orthorhombic ordered Ge<sub>0.75</sub>Si<sub>0.25</sub> in Pmma, No. 51, Ga substitutional on Ge (GaGe) (site 3 of 3), sublattice concentration 1/24 / PBEsol / substitution energy 0.31 eV
monoclinic V<sub>2</sub>SnPt<sub>2</sub>Se<sub>10</sub> in Cm, No. 8, sheet, thickness 1 layer / r²SCAN+D3(BJ) / work function 5.67 eV
tetragonal HfTiCu in P4/nmm, No. 129 / PBEsol / density of states within about 0.2 eV of the Fermi level 0.594 states/eV per atom
monoclinic Sr<sub>2</sub>FeTaO<sub>6</sub> in P2<sub>1</sub>/c, No. 14, (010) surface plane, 8.4-Å-thick slab / r²SCAN+rVV10 (remark: not the ground state) / net magnetic moment 0.50 μB/atom